Benchmark for PrCoSi (P4/nmm)

Lattice constant a. Calculations give 3.936 Å with DFT-PBEsol. Measurements give 4.035 Å (PbFCl type).

Lattice constant c. Calculations give 6.746 Å with DFT-PBEsol. In the lab it is 6.934 Å (PbFCl type).